Task: estimate the r2SCAN+U result for Na₃Cu₂Fe₂O₈ (Pm).
Answer: volume 10.9 Å³ per atom

Q: What does r2SCAN give for Pd₃Tl₂Se₂ (R3̄m)?
A: The volume is 21.3 Å³ per atom.

Task: estimate the r2SCAN result for NaCoSnO4 (P-6).
Answer: volume 10.5 Å³ per atom

Q: What does r2SCAN give for CaY₂ZrO₆ (P2₁)?
A: The volume is 13.5 Å³ per atom.